DFT results

With r²SCAN, we obtain for an O atom (bonded to 1 In and 3 Zn at 1.93 to 2.14 Å) in amorphous In-Ga-Zn-O (In:Ga:Zn = 1:1:2) (defect-free, quenched sample 7) (remark: such values missed their lab check; a learned potential made the glass) a ¹⁷O QCC (C_Q) of 3.22 MHz and an EFG asymmetry parameter η of 0.62.
Calculations on an O atom (bonded to 1 Ga and 3 Zn; 3.30 Å from the defect) at an O vacancy holding one H (charge -1; as H on metal; the missing O was bonded to 1 In, 2 Ga and 1 Zn; nearest metals Zn at 1.6 Å, Ga at 2.0 Å, Ga at 2.1 Å, In at 2.5 Å and Ga at 2.9 Å) in amorphous In-Ga-Zn-O (In:Ga:Zn = 2:3:1) with r²SCAN (remark: such values missed their lab check; a learned potential made the glass; it may ionize in a larger cell; metals trap two of the electrons, and in HSE06 such forms are almost never as stable as charge +1) yield a ¹⁷O QCC (C_Q) of -2.83 MHz and an EFG asymmetry parameter η of 0.19.
With HSE06 on r2SCAN geometries, we obtain for an O atom (bonded to 4 Zn; 3.16 Å from the defect) at an O vacancy holding one H (charge -1; as H on metal; the missing O was bonded to 1 Ga and 2 Zn; nearest metals Ga at 1.8 Å, Zn at 1.9 Å, Zn at 2.5 Å, Ga at 2.9 Å and Zn at 3.4 Å) in amorphous In-Ga-Zn-O (In:Ga:Zn = 1:3:6) (remark: such values missed their lab check; a learned potential made the glass; it may ionize in a larger cell; metals trap two of the electrons, and in HSE06 such forms are almost never as stable as charge +1; the sign means little, as η is near 1) a ¹⁷O QCC (C_Q) of 1.50 MHz.
Calculations on an O atom (bonded to 1 In, 1 Ga and 1 Zn at 1.81 to 2.12 Å) in amorphous In-Ga-Zn-O (In:Ga:Zn = 2:1:3) (defect-free, quenched sample 4) with HSE06 on r2SCAN geometries (remark: such values missed their lab check; a learned potential made the glass) yield a ¹⁷O QCC (C_Q) of 4.69 MHz.
With HSE06 on r2SCAN geometries, we obtain for an O atom (bonded to 4 Zn at 1.88 to 2.00 Å) in amorphous ternary oxide containing indium and zinc in a mole ratio of 1 to 3 (defect-free, quenched sample 6) (remark: such values missed their lab check; a learned potential made the glass) a ¹⁷O QCC (C_Q) of 1.69 MHz.
Calculations on an O atom (bonded to 1 Ga and 3 Zn; 2.86 Å from the defect) at an O vacancy (charge 0; the missing O was bonded to 4 Zn; nearest metals Zn at 1.5 Å, Zn at 1.6 Å, Zn at 1.9 Å, Zn at 2.2 Å and Zn at 3.1 Å) in amorphous ternary oxide containing gallium and zinc in a mole ratio of 1 to 2 with HSE06 on r2SCAN geometries (remark: such values missed their lab check; a learned potential made the glass) yield a ¹⁷O QCC (C_Q) of 5.54 MHz.
With HSE06 on r2SCAN geometries, we obtain for an O atom (bonded to 3 Ga at 1.84 to 1.91 Å) (the 2nd highest in coupling of 3 such) in amorphous In-Ga-Zn-O (In:Ga:Zn = 1:4:1) (defect-free, quenched sample 4) (remark: such values missed their lab check; a learned potential made the glass) a ¹⁷O QCC (C_Q) of 6.26 MHz.
With HSE06 on r2SCAN geometries, we obtain for an O atom (bonded to 4 In at 2.10 to 2.36 Å) in amorphous In-Ga oxide (In:Ga = 3:1) (defect-free, quenched sample 7) (remark: such values missed their lab check; a learned potential made the glass) a ¹⁷O QCC (C_Q) of -2.91 MHz.